| compound | symmetry | system | functional | result |
|---|---|---|---|---|
| Cs2F6InY | Fm-3m | - | r2SCAN | ΔE_f -3.30 eV atom⁻¹ |
| Al2O6Te | P42/mnm | - | r2SCAN | computed direct gap E_g^dir 3.06 eV |
| TcAgP4 | C2/m | - | r2SCAN | net spin moment 0.00 Bohr magnetons per atom |
| Hf9Li2Mg4N14 | P-3m1 | wavelength: 633, thickness: 10 | r2SCAN, from the optical spectrum | plasma frequency of the Drude term 3.58 eV |
| BaMgSi | P4/nmm | temperature: 300 | PET-OMAD, anharmonic (SCPH), on a structure that the potential relaxed and DFT didn't | lowest static mode wavenumber in the superlattice at 300 K from SCPH using a machine-learned force field 35 1/cm; lowest static phonon frequency among unit-cell-doubling modes at 300 K from SCPH using a machine-learning interatomic potential 35 1/cm; SCPH anharmonicity score at 300 K computed with a machine-learned interatomic potential 0.22; F_vib(300 K, SCPH, MLIP) -26.4 meV per atom; minimum T with no imaginary phonon modes (SCPH + MLIP) 0.0 K |
| BaSbO2Br | Cmcm | - | r2SCAN | computed direct gap E_g^dir 3.23 eV |
| LiO2Sc | I41/amd | - | r2SCAN | static dielectric constant κ 23.4 |
| GeI2Y2 | R-3m | - | r2SCAN+rVV10 | crystal density 5.16 g cm⁻³; ΔE vs. competing phases -57 meV per atom; energy of cohesion 4.58 eV atom⁻¹ |